According to DD-RSH-CAM, Ge-site Ru (RuGe) in triclinic ordered GeSe0.25S0.75 [P-1, No. 2] (an ordered alloy, on the 2i site with 3 S neighbours at a mean 2.44 Å) has a d_min(Ru–S), q = 0 of 2.37 Å, a Ru off-site displacement, q = 0 of 0.92 Å, a d_min(Ru–S), q = -1 of 2.36 Å, a Ru off-site displacement, q = -1 of 0.91 Å, a d_min(Ru–S), q = -2 of 2.36 Å and a Ru off-site displacement, q = -2 of 0.94 Å.

At the HSE06 level, Zn-site Ru (RuZn) in cubic ordered ZnSe0.25S0.75 [P-43m, No. 215] (an ordered alloy) shows a d_min(Ru–S), q = -1 of 2.40 Å and a Ru off-site displacement, q = -1 of 0.08 Å.